Simulation summary

ωB97M-V//ωB97X-D3(BJ) gives gaseous RuO2Cl2⁻ (doublet, anion of: dichlorodioxoruthenium) a quartet–doublet electronic energy gap (E_Q − E_D) of 0.29 eV. B2GP-PLYP-D3(BJ)//ωB97X-D3(BJ) gives gaseous MoOCl(NMe2)⁻ (doublet, anion of: chloro(dimethylamido)oxomolybdenum) a quartet–doublet electronic energy gap (E_Q − E_D) of 0.31 eV. ωB97M-V//ωB97X-D3(BJ) predicts that gaseous MoCpH(CO)⁻ (doublet, anion of: carbonyl(cyclopentadienyl)hydridomolybdenum) (remark: a ground state's spin is unsure) has a quartet–doublet electronic energy gap (E_Q − E_D) of 0.12 eV. B2GP-PLYP-D3(BJ)//ωB97X-D3(BJ) gives gaseous TiHF⁻ (doublet, anion of: fluorohydridotitanium) (remark: a ground state's spin is unsure) a quartet–doublet electronic energy gap (E_Q − E_D) of 0.08 eV.